Simulation summary

Formula; Space group; Method; avg. distance from Se to its 2 NNs [angstrom]; avg. distance from S to its 2 NNs [angstrom]
ordered GeSe0.5S1.5; #8; PBE+D3(BJ); 2.377; 2.248